Calculated properties

rev-vdW-DF2 predicts that the band of the Si-O stretch of OH bonded to Si (mixed with the bend of OH bonded to Si; motion of the slab's own bonds; the higher in wavenumber of 2 such; one mode per cell) at the reacting site before the step O-MoOCl3* + H2S → O-MoOCl2(SH)* + HCl (earlier: MoOCl4 binds at O-H and loses Cl as HCl) on α-cristobalite SiO₂(101) with a single-silanol density of 4.9 nm⁻² (simulation cell of 1.6 nm²) (remark: not checked against measurements) has an infrared intensity (per cell, field normal to the surface) of 10 km/mol.
GGA-PBEsol gives the band of the rock of CH3 bonded to Si (mixed with the antisymmetric Si-C stretch of CH3 bonded to Si; the 2nd highest in wavenumber of 3 such; 2 modes per cell) at the reacting site after the step Si-H* + SiMe3(NMe2) → Si-SiMe3* + HNMe2 on hydrogen-terminated silicon (110) with one hydrogen atom on every surface atom (simulation cell of 1.3 nm²) (remark: not checked against measurements; the product may have lower forms) an infrared intensity (per cell, field normal to the surface) of 0.1 km/mol.
r2SCAN+rVV10 gives the band of the symmetric C-H stretch of CH3 bonded to N (mixed with the C-H stretch of CH2 bonded to C and N; one mode per cell) at the reacting site before the step N-Hf(NH2)(NEtMe)2* + NH3 → N-Hf(NH2)2(NEtMe)* + HNEtMe (earlier: Hf(NEtMe)4 binds at N-H and loses NEtMe as HNEtMe, then NH3 replaces the grafted group's NEtMe with NH2, releasing HNEtMe) on β-Si3N4(0001) with 6.0 NH2 and 6.0 NH per nm² (1.5 nm² cell) (remark: not checked against measurements) an infrared intensity (per cell, field normal to the surface) of 110 km/mol.
r2SCAN+rVV10 predicts that the band of the O-H stretch of weakly hydrogen-bonded OH bonded to two Hf (one mode per cell) at the reacting site after the step O-H* + SiMe3(NMe2) → O-SiMe3* + HNMe2 on amorphous HfO₂ surface model (OH coverage = 6.7 nm⁻²) (simulation cell of 1.2 nm²) (remark: not checked against measurements; one small patch, and a learned potential made the glass; the product may have lower forms) has an infrared intensity (per cell, field normal to the surface) of 120 km/mol.
r2SCAN+rVV10 predicts that the band of the C-H stretch of CH bonded to two C and Ru (the lower in wavenumber of 2 such; one mode per cell) at the reacting site after the step Ru(EtCp)2 → C14H17Ru* + H* (Ru(EtCp)2 dissociates at a C-H bond of an ethyl's CH3) on Ir(111) with no preadsorbed species (simulation cell of 1.0 nm²) (remark: not checked against measurements; the product may have lower forms) has an infrared intensity (per cell, field normal to the surface) of 0.3 km/mol.
GGA-PBEsol predicts that the band of the antisymmetric C-H stretch of CH3 bonded to N (the lower in wavenumber of 2 such; 2 modes per cell) at the reacting site after the step SiMe3(NMe2) → SiMe3* + NMe2* on p(2×2)-O on Ru(0001) at a quarter monolayer in hcp hollows (simulation cell of 1.0 nm²) (remark: not checked against measurements; the product may have lower forms) has an infrared intensity (per cell, field normal to the surface) of 0.5 km/mol.